formula; space group; system; theory; remark; result
the reaction CH2NH2* → CH2* + NH2* on Al-terminated RuAl(100); -; -; RPBE//rev-vdW-DF2; not checked against measurements; ΔEr (each adsorbed species calculated separately) -0.19 eV
one added water molecule (whole or as two hydroxyls) in amorphous In-Ga oxide (In:Ga = 1:5); -; at a site beside a void where it rests at charge 0 as two hydroxyls, with O bonded to Ga at 1.89 Å, In at 2.20 Å, Ga at 2.26 Å, and O bonded to Ga at 1.93 Å, Ga at 1.94 Å; HSE06 (relaxed in HSE06); "a learned potential made the glass; not checked against measurements, and a related check on crystals missed; one site in one model"; total energy of the two-hydroxyl configuration minus that of the molecular configuration -0.66 eV
a layer of atomic H on the Al/Rh-terminated RhAl(110) surface; -; 10.6 H atoms/nm²; BEEF-vdW on rescaled rev-vdW-DF2 geometries; the same calculation in rev-vdW-DF2 missed its lab check on pure metals; mean adsorption energy per H atom (H taken from gaseous ½ H2, negative if exothermic) -0.12 eV
cyclo[CH(O)CHCHCHCH]_ad + O_ad → cyclo[CCH(O)CHCHCH]_ad + OH_ad on the (101̄5) surface of Ru; -; -; r2SCAN+rVV10//rev-vdW-DF2; the same calculation in rev-vdW-DF2 missed its lab check; transition-state energy relative to the separately adsorbed reactants 1.57 eV
gas-phase dissociative ionization e⁻ + GeHMe3 → GeMe3⁺ + H + 2 e⁻; -; -; r2SCAN-D4//ωB97X-D3(BJ); not checked against measurements; thermochemical onset at 0 K 9.87 eV
freestanding HfO₂ membrane with (010) faces and 6 cation layers, derived from the polar oIII polymorph (Pca2_1); -; c as the polar axis, uptake of 1 HF per surface in a 26 Å² cell; HSE06 on r2SCAN+rVV10 geometries; "this method missed its lab check; sensitive to the arrangement of H; the k-mesh can miss a band edge"; bulk-referenced ionization potential (average of the two surfaces) 9.11 eV
zinc-blende GaAs; F-43m; Sb on As's site, neutral; r²SCAN; -; Sb off-centering distance d_off 0.00 angstrom
Cu; Fm3̄m, cubic; interstitial H paired with Mg substituting for Cu, cell with 108 lattice sites, defect–defect distance 2.02 Å, 4 bridging host atoms, H 5-fold coordinated to Cu; r²SCAN; -; "change in relaxation volume upon pair formation 0.4 Å^3; maximum displacement d_max of the host atoms 0.09 angstrom; Bader charge on Mg 1.54 e; nearest Mg–Cu separation 2.54 angstrom; displacement of Mg from the ideal lattice site 0.08 angstrom; Bader charge on H -0.36 e"
amorphous SiO₂ with a surface OH concentration of 4.1 × 10¹⁴ cm⁻²; -; "etch step (*O)Si(OH)3 + H2O(g) → *OH + Si(OH)4(g) (H2O breaking the last Si-O back bond, with a neighbouring group of the surface as the proton's relay; once the site has reacted with 2 H2O), at the silicon atom originally bound to oxygen at 1.61, 1.61, 1.63 and 1.65 Å, with the 1.63 Å bond being cleaved, 1.45 nm² slab model"; rev-vdW-DF2//r2SCAN+rVV10; "not checked against measurements; one patch of a glass that a learned potential made; one site of one small amorphous model; the surface is metastable, as it has a lower form"; "adsorption energy E_ads before reaction (negative = exothermic) -0.66 eV; ΔE (separated reactants → separated products) 0.78 eV; ΔE_rxn (separated reactants → separated products, best site found) 0.64 eV; energy of the adsorbed products relative to the separated reactants -0.26 eV; E_des of the gaseous product 1.04 eV"
CF₃ on CO/Rh(111) at a precoverage of 4.0 CO/nm²; -; in-plane cell area 1.01 nm²; r2SCAN+rVV10//rev-vdW-DF2; "the same calculation in rev-vdW-DF2 missed its lab check on clean surfaces; the slab's lower magnetic state isn't used"; "formation energy (gas-phase references: HF, CH₄, H₂) 2.10 eV; adsorption energy penalty vs. the clean surface (positive = weaker binding) 0.10 eV"
Mo (110), bare; -; (cyclopentadienyl)indium adsorbed, supercell area 1.12 nm², p_gas = 10 Pa; transition-state theory on optB88-vdW//r2SCAN+rVV10; "not checked against measurements; the adsorbed molecule has a nearly broken bond"; log10 of the equilibrium fractional coverage by the intact molecule at 250 °C, ignoring reactions 0.0
W(110) with no preadsorbed species; -; "band of the in-plane vibration of H bonded to three W (the lower in wavenumber of 2 such; one mode per cell) at the reacting site before the step Cl* + H* → HCl (earlier: HCl dissociates at a bond to H), in-plane cell area of 1.1 nm²"; r2SCAN+rVV10; such values missed their lab check in r2SCAN+rVV10; "harmonic frequency 793 cm⁻¹; harmonic band position after H → D exchange 561 cm⁻¹"